{"compound": "an isolated pair of neutral Cr and Cu atoms", "system": "lowest electronic state found, head-on collision, by centre-of-mass energy", "method": "scalar-relativistic MP2", "remark": "not checked against measurements", "distance of closest approach (at 1 eV) [Å]": 1.811, "distance of closest approach (at 300 eV) [Å]": 0.720, "distance of closest approach (at 1000 eV) [Å]": 0.520, "distance of closest approach (at 3000 eV) [Å]": 0.3649}
{"compound": "neutral Be atom interacting with a neutral Ti atom in vacuum", "system": "energies in the center-of-mass system, collision at zero impact parameter, lowest state found", "method": "scalar-relativistic PBE0", "remark": "not checked against measurements", "distance of closest approach (at 1000 eV) [Å]": 0.2834, "distance of closest approach (at 3000 eV) [Å]": 0.1627}
{"compound": "neutral Cs atom interacting with a neutral Os atom in vacuum", "system": "energies in the center-of-mass system, collision at zero impact parameter, lowest state found", "method": "scalar-relativistic MP2", "remark": "not checked against measurements; less sure, as one determinant describes the pair poorly", "distance of closest approach (at 300 eV) [Å]": 1.024}
{"compound": "neutral Cr atom interacting with a neutral Zn atom in vacuum", "system": "energies in the center-of-mass system, collision at zero impact parameter, lowest state found", "method": "scalar-relativistic CCSD(T)", "remark": "not checked against measurements", "distance of closest approach (at 1 eV) [Å]": 2.049, "distance of closest approach (at 3 eV) [Å]": 1.828, "distance of closest approach (at 10 eV) [Å]": 1.535, "distance of closest approach (at 100 eV) [Å]": 0.974, "distance of closest approach (at 300 eV) [Å]": 0.735, "distance of closest approach (at 1000 eV) [Å]": 0.525}